First-principles data

At the DFT-LDA level, CdHg3S2TeSe in Amm2 (remark: doubtful: it includes the strain energy of another functional's geometry) shows an excess enthalpy over a mechanical mixture of Amm2 CdHg3S2Te2 and Amm2 CdHg3S2Se2 of 11.15 meV/atom.